Calculated properties

PBEsol run on Li3Ti4O8 (#115) (remark: the magnetic order is undecided) finished: magnetization M = 0.03 μB/atom
r2SCAN+rVV10 run on Nb6PtAs (#200) (remark: the magnetic order is undecided) finished: magnetization M = 0.18 μB/atom
r2SCAN+rVV10 run on Mg2TaN2 (#194) finished: magnetization M = 0.00 μB/atom
r2SCAN+rVV10 run on Cs2NiSe16 (#133) finished: magnetization M = 0.00 μB/atom
r2SCAN+rVV10 run on SrSn2Sb2 (#164) finished: magnetization M = 0.00 μB/atom
HSE06 run on Mg3Al2N4 (#164) finished: magnetization M = 0.00 μB/atom
r2SCAN run on Y3CN (#12) (remark: the magnetic order is undecided) finished: magnetization M = 0.04 μB/atom
r2SCAN run on Ti2GaN (#194) finished: magnetization M = 0.00 μB/atom
r2SCAN+rVV10 run on Bi3Po4 (#166) finished: magnetization M = 0.00 μB/atom
r2SCAN+rVV10 run on NaVCl6 (C2/c) finished: magnetization M = 0.00 μB/atom
r2SCANh run on LaSbS3 (#14) finished: magnetization M = 0.00 μB/atom
HSE06+D3 run on wurtzite ZnTe (P63mc) finished: magnetization M = 0.00 μB/atom
r2SCAN run on Bi2Ti2O7 (bismuth pyrotitanate) (#46) finished: magnetization M = 0.00 μB/atom
r2SCAN run on Ti4Nb5Re (P4/m) finished: magnetization M = 0.00 μB/atom
HSE06+D3 run on WMo3Se8 (#194) finished: magnetization M = 0.00 μB/atom
r2SCAN+rVV10 run on Li2PdH6 (#225) finished: magnetization M = 0.00 μB/atom